| Crystal | Symmetry | Theory | Formation energy [eV/atom] |
|---|---|---|---|
| Rh3Pt | I4/mmm | RPA@r2SCAN | -0.03 |